Computed values

1. α-cristobalite SiO₂(101) with 4.9 Si-CH₃ per nm², etch step (*O)3Si(CH3) + HF(g) + HF(g) → (*O)3SiF + CH4(g) + HF(g) (HF replacing CH3, with a second HF as the proton's relay), 1.63 nm² surface cell: HSE06-D3(BJ)//r2SCAN+rVV10 with a ωB97M-V cluster correction (remark: not checked against measurements) pre-reaction coadsorption energy of the two molecules (negative values indicate binding) -0.82 eV, reaction energy from separated reactants to separated products -1.57 eV, ΔE (separated reactants → adsorbed products) -1.95 eV, energy to remove the two co-adsorbed product molecules to the gas phase 0.38 eV